* Hf3TiS3Se5 (P3m1), on the lattice of Hf3ZrS3Se5: HSE03 calculated energy band gap 0.5 eV